r²SCAN run on rhombohedral Ag2Al7Ca3 [R-3m], neutral calcium vacancy (16-fold site), pure-element reservoirs, 48-atom supercell finished: ΔE_f = 2.46 eV
r2SCAN-L run on Cd4STe3 [R3m], neutral Te vacancy (site 1 of 3), 32-atom cell, from the pure elements (remark: doubtful: it includes the strain energy of another functional's geometry) finished: ΔE_f = 2.61 eV
SOGGA run on monoclinic Rh3W [C2/m], neutral nitrogen interstitial, 32-site supercell, μ_Rh at the Rh-rich limit (remark: doubtful: it includes the strain energy of another functional's geometry) finished: ΔE_f = 0.59 eV
MACE-MPA-0 (machine-learned potential) run on tetragonal Pd8Pt [I4/mmm], neutral palladium vacancy (next to 10 Pd and 2 Pt), 27-site supercell, μ_Pd at the Pd-rich limit finished: ΔE_f = 1.23 eV
HSE run on rhombohedral Ge2HfZr [R-3m], neutral zirconium vacancy, pure-element reservoirs, 28-atom supercell (remark: doubtful: it includes the strain energy of another functional's geometry) finished: ΔE_f = 4.92 eV
PET-OMat-S (machine-learned potential) run on VCuGa2 [P4/mmm], neutral Cu vacancy, 32-atom cell, from the pure elements finished: ΔE_f = 0.68 eV
GGA-PBEsol run on trigonal Cl6KLiPd [P312], neutral argon interstitial, pure-element reservoirs, 27-atom supercell finished: ΔE_f = 0.40 eV
rVV10 run on monoclinic Pt2Se8SnTi [C2/m], neutral tin self-interstitial, pure-element reservoirs, 24-atom supercell (remark: doubtful: it relaxed to a cell whose proportions differ from the given one's by over 8%) finished: ΔE_f = 0.47 eV
AM05 run on tetragonal GeHfTi [P4/nmm], neutral titanium on the hafnium site, pure-element reservoirs, 24-atom supercell (remark: doubtful: it includes the strain energy of another functional's geometry) finished: ΔE_f = 0.48 eV
GGA-PBEsol run on triclinic C4Ge3Si7 [P1], neutral lithium interstitial, pure-element reservoirs, 28-atom supercell finished: ΔE_f = 0.83 eV
r2SCAN+SOC run on trigonal PtSc6Te2 [P31m], neutral scandium self-interstitial, pure-element reservoirs, 27-atom supercell (remark: doubtful: it includes the strain energy of another functional's geometry) finished: ΔE_f = 3.39 eV
r²SCAN run on tetragonal Al12Mo2NbTi [I4/mmm], neutral molybdenum on the aluminum site (next to 8 Al, 2 Nb and 2 Ti), pure-element reservoirs, 32-atom supercell finished: ΔE_f = 1.60 eV